Simulation summary

crystal  symmetry  system  theory  result
ScFeO3  R3c  -  PET-OMat-S (machine-learned potential)  elastic constant C$_{44}$ 78.01 GPa; ν$_H$ 0.305; isotropic aggregate V$_P$ 7.862 km/s; S-wave velocity of the polycrystalline material 4.163 km/s; Θ$_D$ (elastic) 618.5 K
Fe$_3$Co$_4$Ni$_5$  Pmm2  [001]–[010] shear strain: +5.4%  EAM (force field)  E$_{strain}$ 10.98 meV atom⁻¹; stress in shear 5.859 GPa